First-principles data

low-density amorphous structure of InGaZnO<sub>4</sub> at 5.24 grams per cubic centimetre, H on metal at an O vacancy holding one H (charge -1; with two electrons trapped on metals) by HSE06 on r2SCAN geometries (remark: such values missed their lab check, which had only other elements; a learned potential made the glass; some sites may ionize in a larger cell; some sites include a lasting rearrangement of the glass; most sites are probably less stable than at charge +1) -> avg. absolute ²H QCC (C_Q, 24 sites) 0.070 MHz, minimum magnitude of the ²H quadrupolar coupling constant C_Q over 24 sites 0.041 MHz, magnitude of the ²H NQCC C_Q, highest of 24 sites 0.098 MHz, 1σ dispersion in the magnitude of C_Q (e²qQ/h) for ²H over 24 sites 0.015 MHz, size of the quadrupole coupling C_Q of ²H (mean over the 4 sites where it's bonded to 1 Ga) 0.078 MHz, size of the quadrupole coupling C_Q of ²H (mean over the 9 sites where it's bonded to 1 Ga and 1 Zn) 0.072 MHz